formula  space group  case  measured  functional  remark  result
Mg2Cd2Zn4Te3Se5  Pm  -  -  GGA-PBEsol  -  mean electron mass 0.09 m_e
rhombohedral Pt3Te8  R-3  neutral interstitial hydrogen atom, 33-site supercell  -  optB88-vdW  -  density of states within about 0.4 eV of the Fermi level 0.459 states/eV per atom
tetragonal Zr2Ti2CrN5(110) slab  I4/mmm  8.7-Å-thick slab  -  MACE-MPA-0 (machine-learned potential)  -  surface energy 1.2 J/m2
LaScPd2Ga2  P-3m1  (10-10) surface, 15.4 Å film  -  vdW-DF  doubtful: it includes the strain energy of another functional's geometry  surface energy 1.3 J/m2
tetragonal YNi2Al2(100) slab  I4/mmm  5.9-Å-thick slab  -  r²SCAN  -  surface energy 1.6 J/m2
rhombohedral CdZn3Te4(11-20) slab  R3m  10.9-Å-thick slab  -  HSE  -  mean distance to the nearest neighbour 2.647 Å; distance between the film's outermost nuclei 9.692 Å; shortest distance between two atoms 2.590 Å
orthorhombic selenium dioxide  P212121  substitutional chlorine impurity at the oxygen site (1-fold site), 1-in-16 replacement  -  optB86b-vdW  -  net spin moment of the cell 1 μB; largest spin moment on one atom 0.370 μB
Hf2TiPd4As4  P1  Lu substituting for Hf (15-fold site), 1 in 6  -  optB86b-vdW  doubtful: it includes the strain energy of another functional's geometry  substitution energy -0.4 eV
CoSi  Pnma  (100) surface, 10.6 Å film  CoSi (P213): work function = 4.87 eV (polycrystal)  r²SCAN  -  work function 5.0 eV
rhombohedral Nb3VTe8  R-3m  -  -  rVV10  not the ground state  density of states within about 0.4 eV of the Fermi level 0.622 states/eV per atom; spin polarisation near the Fermi level 8.07 %; shear modulus (Hill average) 18.35 GPa; Young's modulus (Hill average) 46.43 GPa; elastic constant C11 82.48 GPa; elastic constant C12 17.52 GPa
orthorhombic Pb3SeTe2(010) slab  Pmmn  6.4-Å-thick slab  -  GGA-PBEsol  -  electron affinity 3.4 eV
orthorhombic Pd2PtGe2(010) slab  Cmc21  6.8-Å-thick slab  -  rev-vdW-DF2  -  work function 4.7 eV
monoclinic Pd5Te(010) slab  C2/m  7.9-Å-thick slab  -  GGA-PBEsol  -  density of states within about 0.2 eV of the Fermi level 0.720 states/eV per atom
tetragonal TiRh5Ga4  P4/mmm  -  -  r²SCAN  -  computed band gap 0.0 eV
MnP-type MoAs  Pnma  -  -  WC  -  computed band gap 0.0 eV
monoclinic IrPdSi2(010) slab  P21/m  10.5-Å-thick slab  -  HISS  doubtful: it includes the strain energy of another functional's geometry  surface energy 2.1 J/m2
monoclinic MoIr4Cu3Al4(100) slab  C2  8.1-Å-thick slab  -  r2SCAN+SOC  -  work function 4.7 eV
orthorhombic ruthenium monoboride(100) slab  Immm  5.8-Å-thick slab  -  r²SCAN  -  mean distance to the nearest neighbour 1.974 Å; distance between the film's outermost nuclei 4.186 Å; shortest distance between two atoms 1.808 Å
monoclinic WMoS3Te  Pm  two-dimensional structure, layer number N = 1  -  G0W0+BSE  -  binding energy of the lowest direct exciton 0.513 eV; energy of the lowest bright exciton 1.807 eV
Sc8CoAu5Cu2  I4/mmm  -  -  GGA-PBEsol  -  computed band gap 0.0 eV
TiW7  P4/mmm  neutral Ti vacancy, 32-atom cell, Ti-rich  -  GGA-PBEsol  -  defect formation energy 4.6 eV
rhombohedral Au3ZnSn3  R-3  -  -  GGA-PBEsol  without LO-TO splitting  top optical phonon 156 cm-1
cubic BNbO4  F-43m  substitutional phosphorus impurity at the oxygen site, 1-in-16 replacement  -  GGA-PBEsol  -  net spin moment of the cell 1 μB; largest spin moment on one atom 0.335 μB
triclinic InAl3AsSb3  P1  substitutional selenium impurity at the arsenic site, 1-in-4 replacement  -  PET-OMAD-S (machine-learned potential)  -  substitution energy -0.2 eV
monoclinic InGaAl2O6  C2/c  -  -  HSE12s+SOC  -  computed band gap 3.9 eV
tetragonal Cd2SnGeAs4(100) slab  I-42m  11.8-Å-thick slab  -  HSE  -  electron affinity 4.5 eV
tetragonal CePdGa6  P4/mmm  substitutional lithium impurity at the gallium site (next to 5 Ga), 1-in-24 replacement  -  r²SCAN  doubtful  substitution energy -0.3 eV
Zr5W  P-1  -  -  SG4  -  density of states within about 0.4 eV of the Fermi level 1.365 states/eV per atom
tetragonal Ag2TlAlS4  I-4  substitutional silicon impurity at the aluminum site, 1-in-4 replacement  -  r²SCAN  -  computed widest gap near the Fermi level 1.294 eV
MnP-type WP  Pnma  Ag substituting for W, 1 in 16  -  MACE-MPA-0 (machine-learned potential)  -  substitution energy 2.2 eV
cubic strontium gallium tantalate  Fm-3m  substitutional sulfur impurity at the oxygen site, 1-in-18 replacement  -  DD-RSH-CAM  doubtful: the cell's symmetry or starting geometry may have kept it from a lower structure  computed widest gap near the Fermi level 5.463 eV; computed gap between filled and empty levels 5.463 eV
cubic NiRh2S4  Fd-3m  -  -  MACE-MPA-0 (machine-learned potential)  -  energy of formation -0.5 eV/atom